HCl-treated Si(111) (starting termination of one H per top Si, uptake of 3.5 HCl per nm²), recoil ejection of SiCl3 from the surface, 3.779 eV center-of-mass recoil of SiCl₃ along the outward normal, with its Si atom 1.10 Å below the highest atom and 1 Si-Si bond to the substrate, cell area 1.15 nm², T = 0 K, one trajectory / r²SCAN molecular dynamics / kinetic energy of the SiCl3 along the normal (at 22.79 fs): 3.14 eV / kinetic energy of the SiCl3 along the normal (at 49.19 fs): 2.13 eV / kinetic energy of the SiCl3 along the normal (at 82.19 fs): 1.10 eV / kinetic energy of the SiCl3 along the normal (at 137.19 fs): 0.22 eV